Computed values

r²SCAN+rVV10 predicts that wurtzite GaN with Mg on 12.5% of the cation sites and W on 4.17% of the cation sites (stress-free, one quasi-random Ga40Mg6W2N48 cell) has a mean in-plane Born effective charge of Ga (plane normal to c) of 2.68 e, a Z*_33(Ga), mean, with axis 3 along c of 2.80 e, a mean in-plane Born effective charge of Mg (plane normal to c) of 1.88 e, a Z*_33(Mg), mean, with axis 3 along c of 2.07 e, a mean in-plane Born effective charge of W (plane normal to c) of 3.30 e and a Z*_33(W), mean, with axis 3 along c of 4.26 e.
r²SCAN+rVV10 predicts that monoclinic (P21/c) Hf0.5Zr0.5O2 with Ga on 9.38% of the cation sites and P on 9.38% of the cation sites (stress-free, one quasi-random Hf13Zr13Ga3P3O64 cell) has a mean Z* of Ga of 3.47 e, a mean Z* of Hf of 5.13 e, a mean Z* of Zr of 5.20 e, a mean Z* of P of 4.08 e and a mean Z* of O of -2.45 e.